Simulation summary

compound	symmetry	system	theory	remark	result
gas-phase reaction CHCCHCHCCH → CHCCHCCCH + H	-	-	PBE0-D3(BJ)	-	ΔH_rxn at 298 K 405.1 kJ mol⁻¹; entropy change of the reaction at 298 K and 1 bar 136 J/(mol K)
TaCl5 on hydroxyl-covered monoclinic HfO2 (-111) with μ1-OH, bridging OH and H2O densities of 2.3, 2.3 and 2.3 nm⁻², respectively	-	not dissociated, surface concentration 0.76E14 cm-2	HSE06-D3//r2SCAN+rVV10	not checked against measurements; a bond of the surface opens	Ead (negative values indicate attraction to the surface) -2.91 eV
single tungsten adatom on Ru(0001) whose surface layer is a quarter Al	-	-	RPBE	the same calculation in r2SCAN+rVV10 missed its lab check on metal adatoms; the added element's arrangement is assumed	E_ads (vs. isolated atom, negative = bound) -6.338 eV
free-standing (011) slab of polar orthorhombic (Pca21) ZrO2 with 8 cation layers	-	polar axis along c, 5 H2O adsorbed on each surface per 38 Å² cell	r2SCAN+rVV10	not checked against measurements; some molecules are loosely bound and turn easily; sensitive to the arrangement of H	vacuum level (VL) offset of the +P face with respect to the −P face -2.07 eV
gaseous Si(CH2SiMe3)Cl3	-	name: trichloro(trimethylsilylmethyl)silane	ωB97M-V without VV10//ωB97X-D3(BJ)	not checked against measurements	electronic contribution to the mean static polarizability 20.5 Å³
AlCl3 adsorbed on bare zinc-blende ZnS(110)	-	coverage 0.82 per nm², intact	r2SCAN+rVV10	this method missed its lab check; counts from the monomer, though the vapour can be largely dimers	Ead (negative values indicate attraction to the surface) -2.02 eV
amorphous In-Ga-Zn oxide (In:Ga:Zn = 3:1:2)	-	O atom (neighbours Zn at 1.99 Å (which has 4 O), In at 2.14 Å (5 O), In at 2.30 Å (5 O), In at 2.39 Å (4 O); 2.97 Å from the defect) at an O vacancy (charge 0; the missing O was bonded to 3 In and 1 Zn; nearest metals Zn at 1.5 Å, In at 2.0 Å, In at 2.4 Å, In at 2.7 Å and In at 3.4 Å), 1 eV broadening, energy scale calibrated to ZnO's measured peak	LAK with a full core hole on r2SCAN geometries	not checked against measurements; a learned potential made the glass; includes a lasting rearrangement of the glass	height of the only peak in the O K-edge absorption cross-section 0.85 Mb
monoclinic Pd5B2	C2/c, no. 15	-	rev-vdW-DF2	-	nearest B–Pd separation 2.130 angstrom; minimum Pd-Pd distance 2.714 angstrom
ion-pair production in the gas phase (e + GeCl2I2 → GeClI2⁺ + Cl⁻ + e)	-	-	ωB97M-V//ωB97X-D3(BJ)	not checked against measurements	Eth (thermochemical, 0 K) 7.87 eV
two-atom system of uncharged Sr and W in free space	-	lowest-energy state found, zero impact parameter, as a function of c.m. collision energy	scalar-relativistic CCSD(T)	not checked against measurements; lacks spin-orbit coupling, which matters here; less sure, as one determinant describes the pair poorly	distance of closest approach at 1 eV 2.282 angstrom; distance of closest approach at 3 eV 2.005 angstrom
amorphous InGaZnO4 (cooled at 3 K/ps)	-	O atom (bonded to 1 In, 1 Ga and 1 Zn at 1.81 to 2.03 Å), defect-free, quenched sample 4	LAK on r2SCAN geometries	such values missed their lab check; a learned potential made the glass	¹⁷O quadrupole coupling constant (C_Q) 5.11 MHz
Ta segregated to the Σ11 (113)[1-10] symmetric tilt GB in face-centred cubic Ir	-	1.17 solute atoms/nm²	RPBE	the same calculation in r2SCAN missed its lab check	min. E_seg, E(most stable segregation site) − E(most stable site in bulk Ir) -0.08 eV
amorphous HfO2 and amorphous SiO2 between TiN(001) electrodes with 1.7 more O per nm²	-	O atom (bonded to 2 Hf at 1.97 to 2.01 Å and 1 Ti at 2.04 Å; 2.0 Å into the amorphous HfO2 from the electrode's outer plane) in a stack	r2SCAN ΔSCF	atoms' shifts narrowly missed their lab check; one small model of the interface; the oxide's binding energies are probably too high	BE(O 1s) from the Fermi level after calibration against a single measured line 530.84 eV
the Σ5 (001) twist grain boundary in C11b WSi2	-	-	r²SCAN	not checked against measurements; a lower structure may exist	interfacial energy of the grain boundary 2.5 J/m^2; areal excess volume 0.56 angstrom
(10-10) 180° domain boundary of R3c LiTaO3	-	X-oriented 180° domain wall, biaxially strained by +2% transverse to the polar axis	r2SCAN+rVV10	not checked against measurements	calculated energy gap (of a single domain, on the supercell's k-mesh) 4.31 eV; calculated energy gap (with the walls, on the supercell's k-mesh) 3.90 eV; VBM position relative to the single-domain VBM 0.06 eV; conduction band edge relative to a single domain's -0.35 eV
zinc-blende InP	F-43m	Si on P's site, charge -1	r²SCAN	-	shortest Si–In distance around Si (×4) 2.55 angstrom; Si–In bond-stretching stiffness for each of the 4 In atoms closest to Si 7.3 eV/Å²
rutile modification of TiO2	-	(100) film at -0.5% biaxial strain, space group Pnnm, the ideal rutile cell's axes	PBEsol on r2SCAN+rVV10 geometries	this method missed its lab check	optical relative permittivity parallel to a 7.40; optical dielectric constant along the b axis 7.32; optical-frequency dielectric constant for E ∥ c 8.84
gallium-doped Al0.75Sc0.25N, hexagonal BN-like polymorph with planarity enforced, 16.7% cation-site doping	-	lattice-matched in plane to wurtzite (0001), biaxially strained by +2%, one SQS supercell (Al28Sc12Ga8N48)	r²SCAN	not checked against measurements	relative energy (wurtzite film = 0) 215.9 meV per formula unit
amorphous In-Ga-Zn oxide (In:Ga:Zn = 5:1:3)	-	Ga atom (bonded to 4 O at 1.82 to 1.88 Å) (the lower in coupling of 2 such), defect-free, quenched sample 1	HSE06 on r2SCAN geometries	such values missed their lab check; a learned potential made the glass	C_Q(⁷¹Ga) -14.0 MHz
Σ11 (332)[1-10] symmetric tilt grain boundary in diamond-cubic Si	-	-	GGA-PBEsol	from thin grains and few k-points, so it can be tenths of an eV off; may depend on the cell's size	highest occupied level relative to the bulk VBM -0.05 eV; lowest unoccupied state energy referenced to the bulk conduction-band minimum -0.01 eV
amorphous ternary oxide containing gallium and zinc in a mole ratio of 2 to 1	-	O atom (bonded to 2 Ga and 1 Zn at 1.84 to 1.95 Å), quenched structure 2, no defects	r2SCAN with semicore states	such values missed their lab check; a learned potential made the glass	¹⁷O quadrupole coupling constant (C_Q) 4.47 MHz
gas-phase dissociation GeMe3(NC4H8) → GeMe2(NC4H8) + CH3	-	ligand: pyrrolidino	PBE0-D3(BJ)//ωB97X-D3(BJ)	not checked against measurements	bond dissociation energy D_0 3.19 eV
gaseous SnCl3(NHMe)	-	name: trichloro(methylamido)tin	ωB97M-V//ωB97X-D3(BJ)	the ion is at best metastable	E(cation//cation) − E(cation//neutral) -0.82 eV
Si3Ge (P-4m2) with P on 0.694% of the Si sites (2.5×10²⁰ cm⁻³)	-	ordered alloy, periodic array of neutral dopants, site beside 4 Si, at the undoped r2SCAN lattice, site symmetry -42m, no spin-orbit coupling	TASK on r2SCAN geometries	not checked against measurements; another form is close in energy, and other methods may prefer it	electron–dopant coupling strength (RMS matrix element × cell volume, Δk = 0.38 Å⁻¹, 0.18 eV from the CB edge) 6 eV Å³
the gas-phase reaction Si(OMe)3(O2CH) → SiH(OMe)3 + CO2	-	-	ωB97M-V//PBE0-D3(BJ)	not checked against measurements	heat of reaction at 298 K (ΔH, negative if exothermic) 88.1 kJ mol⁻¹; Gibbs energy change on reaction at 298 K and 1 bar 44 kJ mol⁻¹; Gibbs energy change on reaction at 500 K and 1 bar 13 kJ mol⁻¹; Gibbs energy change on reaction at 700 K and 1 bar -18 kJ mol⁻¹
single N-for-O substitution in an amorphous oxide with cation composition In:Ga:Zn = 2:1:2	-	at an O site with original bond lengths of 1.78 and 1.91 Å (Ga–O) and 2.15 Å (In–O)	DD-PBE0	a learned potential made the glass; not checked against measurements, and a related check on crystals missed; one site in one model	(1+/1-) transition level below the conduction band 0.76 eV; (1+/1-) transition level above the valence band 2.45 eV
adsorbate-free c(4×4)β GaAs(001)	-	reaction PH2C(CH3)3(g) → PHC(CH3)3* + H* (dissociative adsorption) at the two atoms of one dimer (bare As and bare As), dimer at the centre of its block, simulation cell of 1.28 nm²	RPBE//r2SCAN+rVV10	not checked against measurements; other bonds change too	energy of the product relative to the separated reactants 1.62 eV
gas-phase oxidative addition Ir(acac)(CO)2 + N2H4 → Ir(acac)(NH2)2(CO)2	-	acac: acetylacetonate	transition-state theory with Eckart tunneling on PBE0-D3(BJ)//ωB97X-D3(BJ)	the same calculation in ωB97M-V missed its lab check on rates; spin-contaminated; may be far slower at low pressure	log10 k at 100 °C (high-pressure limit, k in cm³ molecule⁻¹ s⁻¹) -42.4; log10 k at 200 °C (high-pressure limit, k in cm³ molecule⁻¹ s⁻¹) -36.4; log10 k at 300 °C (high-pressure limit, k in cm³ molecule⁻¹ s⁻¹) -32.5; log10 k at 400 °C (high-pressure limit, k in cm³ molecule⁻¹ s⁻¹) -29.7
c-boron nitride	-	Al dopant on a B site, neutral charge state	HSE	-	onsite force constant Φii of the aluminum atom along any direction 39.3 eV/Å²
gas-phase ion-pair formation e⁻ + MoO2Cl2(NHMe2) → MoOCl2(NHMe2)⁺ + O⁻ + e⁻	-	-	B2GP-PLYP-D3(BJ)//ωB97X-D3(BJ)	not checked against measurements	Eth (thermochemical, 0 K) 11.63 eV
OH-covered Cu2O(100) (5.6 bridging OH per nm²), a model for native Cu oxide	-	reaction O-H* + MoCp2H2 → O-MoH(C5H5)2* + H2 (MoCp2H2 = bis(cyclopentadienyl)dihydridomolybdenum), surface cell area 1.43 nm²	r2SCAN+rVV10	not checked against measurements	overall energy change of reaction from isolated reactants to isolated products -0.35 eV
α-cristobalite SiO2(101) terminated by 4.9 non-geminal single silanol groups per nm²	-	reaction O-Hf(NEtMe)3* + H → O-Hf(NEtMe)2(NMeCHMe)* + H2 (hydrogen abstraction by a radical; following O-H* + Hf(NEtMe)4 → O-Hf(NEtMe)3* + HNEtMe; the grafted Hf is bonded to one O and one OH of the surface), 1.63 nm² supercell	ωB97M-V//r2SCAN+rVV10	not checked against measurements; no saddle was found	Ea,overall incl. desorption (largest energy increase from any state to a later one) 0.17 eV